Crystal & Case & Method & Remark & log10 rate constant (s⁻¹) at 100 °C for transfer of H from metal to oxygen forming OH, lowest-barrier path, charge state +1 & log10 rate constant (s⁻¹) at 250 °C for transfer of H from metal to oxygen forming OH, lowest-barrier path, charge state +1 & log10 rate constant (s⁻¹) at 400 °C for transfer of H from metal to oxygen forming OH, lowest-barrier path, charge state +1 \\
\hline
single H atom trapped in an O vacancy in low-density amorphous InGaZnO$_{4}$ (4.75 g cm⁻³) & per-site values, averaged & HSE06 (relaxed in HSE06) + transition-state theory with r²SCAN prefactors & a learned potential made the glass; not checked against measurements & -1.9 & 2.5 & 4.9 \\